Calculated properties

According to ωB97M-V/SMD//B3LYP-D4 with no outer waters, [TeO(C2O4)(OH)4]2- (solvent: water) (octahedral, singlet, ligand bound by 1 carboxyl O; ligand, in any protonation state: oxalate) has a Te–O(carboxyl) Wiberg bond index of 0.35, a Te–oxo bond order (Wiberg) of 0.93, a minimum Te–OH Wiberg bond order of 0.56 and a max. WBI(Te–OH) of 0.64.